amorphous oxide with a metal composition of In:Ga:Zn = 1:2:1, In atom (bonded to 4 O; to 5 O without the defect; 2.64 Å from the defect) at an O vacancy holding one H (charge +1; as H on metal; the missing O was bonded to 1 In, 1 Ga and 1 Zn; nearest metals Ga at 1.8 Å, Zn at 2.3 Å, In at 2.6 Å, Ga at 3.2 Å and Zn at 3.3 Å) by r2SCAN (remark: such values missed their lab check, which had only other elements; a learned potential made the glass) -> quadrupole coupling C_Q of ¹¹⁵In -251 MHz, field-gradient asymmetry η 0.44